DFT-PBEsol predicts that GaAl3AsSb3 in Cm (-1% (100) biaxial strain) has a me* of 0.07 m_0.
DFT-PBEsol gives SrPbHf2O6 in P4/mmm (remark: doubtful) a me* of 0.46 m_0.
DFT-PBE gives alpha-LiSiNO (under uniaxial strain of -1.2% in the [010] direction) a me* of 0.49 m_0.
DFT-PBEsol gives K3TaNb2O9 in Cm a me* of 0.51 m_0.
DFT-PBE predicts that GeSiO4 in I-4 has a me* of 1.31 m_0.
DFT-r2SCAN gives Rb2SnAs2 in Ibam (on the lattice of Cs2SnAs2) a me* of 0.19 m_0.
When unstrained Sb2Se3 (Pnma) is measured, the electron mass is 2.2 m_e. PBE+D3(BJ) predicts that Sb2Se3 in Pnma ((100) plane strained biaxially by +2.25%, remaining dimensions unchanged) has a me* of 0.33 m_0.
DFT-PBE gives In2PO5 in P-1 (-0.5% (001) biaxial strain) a me* of 0.60 m_0.